First-principles data

PET-OMat-S (machine-learned potential) run on Ti2Co3Si [P-3m1] finished: min. optical phonon freq. at Γ (imag. as negative) = 150.9 cm^-1
LAK run on Pb5S2SeTe2 [I4mm], +0.8% (110) biaxial strain finished: cell volume per atom = 34.0 Å^3/atom
HSEsol run on Ag3TlGa2Se6 [I-4] finished: calculated VBM–CBM gap = 0.81 eV
PET-MAD-S 1.6 (machine-learned potential) run on SnTa5 [Cmmm] finished: min. optical phonon freq. at Γ (imag. as negative) = 54.75 cm^-1
BEEF-vdW run on Hg5PbSe6 [C2/m] finished: calculated VBM–CBM gap = 0.00 eV
DFT-PBEsol run on Al2Ir2Fe2MnTi [P-4m2], P-4m2 ordering, 67% unlike pairs finished: cell parameter a = 4.150 Å, c = 5.883 Å, calculated density = 10.70 g cm⁻³, average nearest-neighbour interatomic distance = 2.533 Å
DFT-r2SCAN run on Ni7W [I4/mmm] finished: calculated VBM–CBM gap = 0.00 eV
DFT-r2SCAN run on Al4N2AsSb [P3m1], P = 5 GPa finished: D(E) averaged from about 0.2 eV below to about 0.2 eV above E_F = 0.256 states/eV per atom
MACE-MPA-0 (machine-learned potential) run on Ga2AuAgSe8 [P-1] finished: G_H = 13.61 GPa, Young's modulus (Voigt–Reuss–Hill average) = 36.03 GPa, Poisson's ratio (Hill) = 0.323, speed of sound (longitudinal, polycrystalline) = 2.884 km s⁻¹, transverse wave speed c_T in a polycrystalline solid = 1.474 km s⁻¹, θ_D from elastic constants = 171.0 K
r2SCAN+D3(BJ) run on C6Cl4S4 [P21/c] (remark: doubtful) finished: hole effective mass (harmonic mean over directions) = 2.868 m_0
DFT-r2SCAN run on Al6PtCo3Ru2 [P4/mmm] finished: transverse wave speed c_T in a polycrystalline solid = 3.743 km s⁻¹, θ_D from elastic constants = 533.0 K
r2SCAN+D3(BJ) run on C7H8N4Te [P21], -2% (010) biaxial strain (remark: doubtful) finished: m_e* = 4.07 m_0
MS-PBEl run on AuPd5Sb [P4/mmm] finished: D(E) averaged from about 0.2 eV below to about 0.2 eV above E_F = 0.543 states/eV per atom
DFT-HSE06 run on Ga2Ti5HfO2 [Amm2] finished: calculated VBM–CBM gap = 0.00 eV
DFT-PBEsol run on Ru2NbV3 [P4/mmm], using the V3NbFe2 cell parameters finished: D(E) averaged from about 0.2 eV below to about 0.2 eV above E_F = 1.000 states/eV per atom
DFT-HSE06 run on Na2BeSnP2 [P3m1] finished: calculated smallest valence-to-conduction band gap at the same k-point = 2.102 eV, hole effective mass (harmonic mean over directions) = 0.296 m_0
DFT-r2SCAN run on Pd6Au5Ag [P2/m] finished: bulk modulus B = 164 GPa
DFT-r2SCAN run on Ta3W2Mo3 [Pmmm], +1% biaxial strain in the (001) plane finished: reflectivity at 589 nm = 54.91 %, optical constant n at 589 nm = 3.235, 589 nm extinction coefficient = 3.281, optical constant n at 193 nm = 1.263, 193 nm extinction coefficient = 3.295
DFT-HSE06 run on BaSrTi2O6 [Imm2] finished: calculated VBM–CBM gap = 3.44 eV [experiment: Ba0.5Sr0.5TiO3 (alloy, Pm-3m): optical gap 3.96 eV (film)]
TASK run on SnO2 [P6222] (remark: doubtful) finished: hole effective mass (harmonic mean over directions) = 7.270 m_0
EV93 run on GdCuSTe [R-3m] finished: net magnetization = 1.75 Bohr magnetons per atom
DFT-HSE06 run on Ga3In2P5 [Cm], -1.2% strain applied along the [010] axis finished: cell volume per atom = 22.2 Å^3/atom
MACE-MPA-0 (machine-learned potential) run on Co3SrO4 [P4/mmm] finished: G_H = 35.63 GPa, Young's modulus (Voigt–Reuss–Hill average) = 90.61 GPa, elastic constant C11 = 234.8 GPa, elastic constant C12 = 29.87 GPa, elastic constant C13 = 29.17 GPa, elastic constant C33 = 61.16 GPa
DFT-r2SCAN run on TiZr2Se6 [P-31m] (remark: doubtful: it includes the strain energy of another functional's geometry) finished: heat of formation = -1.47 eV atom⁻¹
DFT-PBEsol run on Ni3PtBa2 [R-3m] finished: bulk modulus B = 94 GPa
rev-vdW-DF2 run on PbSnSeTe [P4/nmm] finished: cell volume per atom = 30.8 Å^3/atom
TASK run on Fe3Mo5 [Cmmm] finished: D(E) averaged from about 0.2 eV below to about 0.2 eV above E_F = 0.664 states/eV per atom, spin polarization ratio near the Fermi energy = 21.73 %, maximum site-projected spin moment = 2.862 μB
PET-OMat-S (machine-learned potential) run on YNiAlGa [Cmc21] finished: heat of formation = -0.65 eV atom⁻¹
LAK run on La3FeSn [P4mm] (remark: doubtful: it includes the strain energy of another functional's geometry) finished: heat of formation = -0.12 eV atom⁻¹
SevenNet-0 (machine-learned potential) run on SnLa [Cmcm] finished: cell volume per atom = 32.6 Å^3/atom
r2SCAN+rVV10 run on PbTi3 [Cmcm] finished: calculated VBM–CBM gap = 0.00 eV
DFT-HSE06 run on PbCd3S2Te2 [Pm] finished: calculated smallest valence-to-conduction band gap at the same k-point = 1.203 eV